DFT results

ZrCl₄ on α-quartz SiO₂(101̄0) with 7.6 vicinal OH nm⁻², non-dissociative adsorption, θ = 0.76 nm⁻² by RPBE-D3//r2SCAN+rVV10 (remark: the same calculation in r2SCAN+rVV10 missed its lab check) => electronic adsorption energy ΔE_ads, exothermic negative -0.72 eV
single Cl atom bound to the Co/Si-terminated CoSi(100) slab already bearing 15.4 H adatoms per nm², simulation cell of 1.17 nm² in the surface plane by r2SCAN+rVV10//rev-vdW-DF2 (remark: the same calculation in rev-vdW-DF2 missed its lab check on clean surfaces; the slab's lower magnetic state isn't used) => adsorbate binding energy (negative = attractive) -2.99 eV, change in adsorption energy relative to the clean surface (positive = weaker binding) 0.55 eV
Al(N(CH3)2)2(iPr-amd) adsorbed on Al/Cu-terminated θ-CuAl2(101), iPr-amd: N,N'-diisopropylacetamidinate by optB88-vdW//rev-vdW-DF2 (remark: the same calculation in rev-vdW-DF2 missed its lab check) => adsorbate binding energy (negative = attractive) -2.12 eV, formation energy w.r.t. Al(s) + CH₄(g) + NH₃(g) + H₂(g) 6.21 eV
Ni(EtCp)2 adsorbed on Ni/Si-terminated NiSi(111) precovered with 7.8 Ni per nm², simulation cell of 1.54 nm² in the surface plane by r2SCAN+rVV10//rev-vdW-DF2 (remark: the same calculation in rev-vdW-DF2 missed its lab check on clean surfaces; an adsorbate's ring lies on the surface, and has nearly left its metal) => adsorbate binding energy (negative = attractive) -2.60 eV